First-principles data

compound	space group	case	functional	calculated smallest valence-to-conduction band gap at the same k-point [eV]
C$_2$H$_7$N$_3$O$_2$	P$\bar{1}$	ε$_{biax}$ = +1.2% in the (010) plane	B3LYP	5.574